Computed values

| Compound | Symmetry | Case | Method | Result |
|---|---|---|---|---|
| Sc2In3Al3N8 | Cmm2, #35 | +1.5% shear deformation between [100] and [001] | DFT-LDA | total energy per atom referenced to zero strain 0.763 meV/atom; stress in shear 1.267 GPa |
| demicheleite-(Br) (BiSBr) | - | -1.5% (100) biaxial strain | PET-OMAD-S+D3(BJ) (machine-learned potential) | total energy per atom referenced to zero strain 2.588 meV/atom; mean in-plane stress σ∥ (positive = tensile) -1.161 GPa |
| CaCuP | P63/mmc | +1.5% biaxial strain in the (0001) plane | PET-MAD-S 1.6 (machine-learned potential) | total energy per atom referenced to zero strain 5.090 meV/atom; mean in-plane stress σ∥ (positive = tensile) 2.913 GPa |
| Mg5Zn2O7 | C2/m, #12 | +1.5% (100) biaxial strain | DFT (PBE) | total energy per atom referenced to zero strain 4.103 meV/atom; mean in-plane stress σ∥ (positive = tensile) 4.639 GPa |
| Tl2As2SnS6 | P-3, #147 | -2.4% (0001) biaxial strain | PET-OMAD-S (machine-learned potential) | total energy per atom referenced to zero strain 8.168 meV/atom; mean in-plane stress σ∥ (positive = tensile) -2.086 GPa |
| marcasite-type RuAs2 | Pnnm, #58 | +3% (001) biaxial strain | SevenNet-l3i5+D3(BJ) (machine-learned potential) | total energy per atom referenced to zero strain 32.64 meV/atom; mean in-plane stress σ∥ (positive = tensile) 9.997 GPa |
| Au3CuSn4 | P2/m, #10 | -3% [001] uniaxial strain | PET-OMat-S (machine-learned potential) | total energy per atom referenced to zero strain 3.567 meV/atom; stress along the uniaxial loading direction (positive for tension) -1.863 GPa |
| anti-CdI2-type Ta2C | - | -1% (0001) biaxial strain | SevenNet-0 (machine-learned potential) | total energy per atom referenced to zero strain 3.048 meV/atom; mean in-plane stress σ∥ (positive = tensile) -3.467 GPa |